{"formula": "neutral N atom interacting with a neutral La atom in vacuum", "case": "lowest-lying state found, classical elastic scattering, repulsive part of the interaction, vs. relative kinetic energy", "xc": "scalar-relativistic PBE0", "remark": "not checked against measurements", "momentum-transfer cross section (at 100 eV) [Å²]": 2.96, "momentum-transfer cross section (at 300 eV) [Å²]": 1.81, "momentum-transfer cross section (at 1000 eV) [Å²]": 0.868, "momentum-transfer cross section (at 3000 eV) [Å²]": 0.393}
{"formula": "Al substituting for Ni at the coincidence interface of NiAl(110) with O-terminated α-quartz SiO2(0001)", "case": "one antisite atom per 1.74 nm², matched at 15:8 surface cells, rotated by 30°, SiO2 strained by 2.9% and 0.8%", "xc": "r2SCAN meta-GGA", "remark": "not checked against measurements; an idealized interface, with no sites tried inside the SiO2; the partner has distorted", "segregation energy from a substitutional site in bulk NiAl (negative if bound) (most stable site) [eV]": -2.65}
{"formula": "oxidative attack of aqueous peroxyacetic acid on the Si–Ge bond of the Si(OSiH₃)₃-GeH₃ cluster used to model SiGe below its native oxide", "case": "3 extra explicit H2O, [etchant] = 1 M, multistep oxidation pathway", "xc": "ωB97M-V/SMD//B3LYP-D4", "remark": "this method missed its lab check; ωB97M-V's barriers for Ge and SiGe are far above those from measured etch rates", "gas-phase electronic part of the Gibbs energy barrier at 25 °C [kJ/mol]": 17.4, "continuum solvation part of the Gibbs energy barrier at 25 °C [kJ/mol]": -6.3, "zero-point part of the Gibbs energy barrier at 25 °C [kJ/mol]": 7.6, "thermal enthalpy part of the Gibbs energy barrier at 25 °C [kJ/mol]": -5.1, "entropic (-TΔS) part of the Gibbs energy barrier at 25 °C [kJ/mol]": 72.8}
{"formula": "B2 ScAl", "sg": "Pm3̄m", "case": "r2SCAN-relaxed structure", "xc": "DFT (PBEsol)", "product ρλ of resistivity and mean free path (constant mean free path) [×10⁻¹⁶ Ω m²]": 19.7}
{"formula": "neutral Mg atom interacting with a neutral Sb atom in vacuum", "case": "different orbitals for different spins, lowest state found", "xc": "scalar-relativistic r²SCAN", "net number of unpaired spins (0.2 Å apart)": 1, "net number of unpaired spins (0.25 Å apart)": 1, "net number of unpaired spins (0.3 Å apart)": 3, "net number of unpaired spins (0.35 Å apart)": 1, "net number of unpaired spins (0.45 Å apart)": 1, "net number of unpaired spins (0.5 Å apart)": 1}
{"formula": "the reaction SiH3Cl* → SiH2Cl* + H* on Si-terminated Mo5Si3(110)", "xc": "r²SCAN+rVV10//rev-vdW-DF2", "remark": "not checked against measurements", "reaction energy (each species adsorbed separately) [eV]": -0.75}
{"formula": "TiN(111) surface with a full O monolayer at bulk-continuation N sites, one in three O present as O-H", "case": "(ethylcyclopentadienyl)(pyrrolyl)ruthenium adsorbed, in-plane cell area 0.93 nm²", "xc": "transition-state theory on r²SCAN+rVV10", "remark": "not checked against measurements", "Arrhenius activation energy of molecular desorption (250 °C) [eV]": 1.27, "log10 of the prefactor of molecular desorption in s⁻¹ (250 °C)": 18.7, "log10 of the rate constant of molecular desorption in s⁻¹ (150 °C)": 3.5, "log10 of the rate constant of molecular desorption in s⁻¹ (250 °C)": 6.4, "log10 of the rate constant of molecular desorption in s⁻¹ (350 °C)": 8.3, "log10 of the rate constant of molecular desorption in s⁻¹ (450 °C)": 9.7}
{"formula": "SiMe3F adsorbed on hydroxylated α-Al2O3(0001), with 15.3 bridging OH per nm²", "case": "coverage 0.73 per nm², intact", "xc": "ωB97M-V//r²SCAN+rVV10", "remark": "not checked against measurements", "adsorption energy (negative if bound) [eV]": -0.53}
{"formula": "Ti(CH3NCH2)(N(CH3)2)Cl2 adsorbed on Al-terminated Al3Ti(110)", "xc": "rev-vdW-DF2", "remark": "this method missed its lab check", "formation energy (against Ti(s), CH4(g), NH3(g), HCl(g) and H2(g)) [eV]": -1.49}
{"formula": "amorphous oxide with a metal composition of In:Ga:Zn = 10:1:1", "case": "O atom (bonded to 3 In and 1 Ga at 2.00 to 2.39 Å), pristine structure from quench run 1", "xc": "r²SCAN with semicore states", "remark": "such values missed their lab check; a learned potential made the glass", "quadrupole coupling C_Q of ¹⁷O [MHz]": -1.52}
{"formula": "transition state of the gas-phase reaction Si(CH3)3(NHSi(CH3)3) + SiH(OSiH3)3 → Si(CH3)3(Si(OSiH3)3) + Si(CH3)3(NH2)", "case": "singlet path; second reactant: a molecular model of a hydride; surface modeled: silica", "xc": "ωB97X-D3(BJ)", "magnitude of the imaginary frequency [cm-1]": 160, "total Hirshfeld charge on the first reactant's atoms [e]": 0.40}
{"formula": "gas-phase reaction Al(CH3CH(CH2)CH3)2Cl → Al(CH3CH(CH2)CH3)(CH3CHCH2)Cl + CH3", "xc": "r²SCAN+rVV10//PBE0-D3(BJ)", "remark": "not checked against measurements", "reaction enthalpy at 298 K [kJ/mol]": 285.6}
{"formula": "amorphous InGaZnO4 (cooled at 270 K/ps)", "case": "O atom (bonded to 1 In, 1 Ga and 2 Zn; 1.99 Å from the defect) at an O vacancy (charge +2; the missing O was bonded to 1 In and 2 Ga; nearest metals Ga at 1.6 Å, Ga at 2.1 Å, In at 2.3 Å, In at 3.3 Å and Zn at 3.6 Å)", "xc": "r2SCAN meta-GGA", "remark": "not checked against measurements; a learned potential made the glass; includes a lasting rearrangement of the glass; without the cell's charged background, about 0.2 eV higher per unit of positive charge; with the core hole its sign may differ", "initial-state O 1s binding-energy shift (relative to its element's mean in the defect-free film) [eV]": 0.55, "initial-state O 1s binding-energy shift (relative to the same atom without the defect) [eV]": 0.48}
{"formula": "HfO₂", "case": "knocked-on oxygen atom, monoclinic baddeleyite structure, axes a < b < c, β = 99°, bonded to 4 Hf, 192-atom cell at 0 K, kicked about 3° off the line of one of its bonds, towards that neighbour, 3° from pointing at a bonded neighbour, 53° from the c axis, on a line that passes 0.1 Å from the Hf atom 2.1 Å ahead, one trajectory after a recoil of 35.7 eV", "xc": "r²SCAN molecular dynamics", "remark": "the pseudopotentials are a few % off in the closest collision", "time of the highest potential energy [fs]": 6.3, "distance of the struck atom from its site (at the highest potential energy) [Å]": 0.98, "closest Hf-Hf approach in the cell [Å]": 2.66, "closest Hf-O approach in the cell [Å]": 1.18, "closest O-O approach in the cell [Å]": 1.56}
{"formula": "single Cu adatom at a B-type step on Cu(111) with Ta in every other edge site", "xc": "transition-state theory on PBEsol with r²SCAN+rVV10's prefactor", "remark": "the same calculation in r2SCAN+rVV10 missed its lab check on barriers; the adatom is metastable, as it's lower once it enters or rearranges the surface; the added element's arrangement is assumed; the prefactor is assumed, and may be tenfold off", "rate per path of descending the step by exchange (25 °C) [s⁻¹]": 2.8e+10, "rate per path of descending the step by exchange (100 °C) [s⁻¹]": 6.6e+10}
{"formula": "amorphous oxide with a metal composition of In:Ga:Zn = 5:1:6", "case": "O atom (bonded to 1 Ga and 3 Zn at 1.86 to 2.14 Å), pristine structure from quench run 3", "xc": "LAK on r²SCAN geometries", "remark": "such values missed their lab check; a learned potential made the glass", "quadrupole coupling C_Q of ¹⁷O [MHz]": -3.31}
{"formula": "homogeneous gas reaction in which Ga(CH₃)₃ and Si₂H₆ swap ligands to yield GaH(CH₃)₂ and CH₃SiH₂SiH₃", "xc": "transition-state theory with Eckart tunneling on PW6B95-D3(BJ)//ωB97X-D3(BJ)", "remark": "not checked against measurements", "log10 of the rate constant in cm³ molecule⁻¹ s⁻¹ (100 °C, high-pressure limit)": -29.9, "log10 of the rate constant in cm³ molecule⁻¹ s⁻¹ (200 °C, high-pressure limit)": -26.6, "log10 of the rate constant in cm³ molecule⁻¹ s⁻¹ (300 °C, high-pressure limit)": -24.5, "log10 of the rate constant in cm³ molecule⁻¹ s⁻¹ (400 °C, high-pressure limit)": -23.0}
{"formula": "4H-SiC", "sg": "P63mc", "case": "P on C's site next to interstitial N, 4H polytype, charge 0, on the C site with 4 Si at 1.88 to 1.90 Å, atom: P with 4 Si at 2.13 to 2.16 Å, part of the defect", "xc": "PBEsol ΔSCF on r²SCAN geometries", "remark": "such values missed their lab check, which had only other elements", "core-level P 2p binding-energy shift (relative to P on Si's site at charge +1) [eV]": -3.33}
{"formula": "clean (110) surface of molybdenum", "case": "MoCl5 adsorbed on a full inhibitor layer of isopropanol (bound by iPrOH → C3H7O* + ½ H2; 3.9 per nm²), cell footprint 1.54 nm², gas pressure set to 10 Pa", "xc": "transition-state theory on optB88-vdW//r²SCAN+rVV10", "remark": "not checked against measurements; the inhibitors move aside, over an unknown barrier; with estimated vibrations", "log10 of the equilibrium fractional coverage by the intact molecule, ignoring reactions (400 °C)": 0.0}
{"formula": "adsorbed N₂ on Hf/N-terminated HfN(100)", "xc": "r²SCAN+rVV10//rev-vdW-DF2", "remark": "the same calculation in rev-vdW-DF2 missed its lab check on binding energies; the program warned about an electronic state", "harmonic free energy of adsorption at 10 Pa (200 °C) [eV]": 0.27, "harmonic free energy of adsorption at 10 Pa (300 °C) [eV]": 0.48, "harmonic free energy of adsorption at 10 Pa (400 °C) [eV]": 0.69}
{"formula": "BHOC(CF₃)(CHC(CF₃)(O))* → hfac* + BH* on Ru(0001)", "case": "hfac: hexafluoroacetylacetonate", "xc": "r²SCAN+rVV10//rev-vdW-DF2", "remark": "not checked against measurements", "reaction energy (each species adsorbed separately) [eV]": 0.51}
{"formula": "Nb₂N", "sg": "P3̄1m", "case": "Co diffusion by exchange with a vacancy, substitutional on the Nb site, paired with V_Nb", "xc": "PBEsol on r²SCAN geometries", "remark": "the same calculation in r2SCAN missed its lab check; a lower path may be missing", "activation energy of diffusion at a fixed vacancy concentration [eV]": 2.33}
{"formula": "LuCu₂Si₂", "sg": "I4/mmm", "case": "r2SCAN-relaxed structure", "xc": "r²SCAN with spin–orbit coupling + Boltzmann transport with a constant relaxation time", "remark": "the same calculation in r2SCAN missed its lab check on Hall coefficients for a constant mean free path", "ordinary weak-field Hall coefficient at 295 K (negative if electron-like) (field along a) [×10⁻¹⁰ m³/C]": 1.23, "ordinary weak-field Hall coefficient at 295 K (negative if electron-like) (field along c) [×10⁻¹⁰ m³/C]": 0.271, "ordinary weak-field Hall coefficient at 295 K (negative if electron-like) (averaged over directions) [×10⁻¹⁰ m³/C]": 0.913}
{"formula": "cubic Y2O3", "sg": "Ia-3", "case": "Si on Y's site, charge -1, C1 symmetry, atom: the defect's Si, with 3 O and 3 Y as neighbours", "xc": "r2SCAN meta-GGA", "single-atom (Einstein) wavenumber (stiffest axis, with all other atoms held) [cm-1]": 546, "single-atom (Einstein) wavenumber (middle axis, with all other atoms held) [cm-1]": 524, "single-atom (Einstein) wavenumber (softest axis, with all other atoms held) [cm-1]": 458}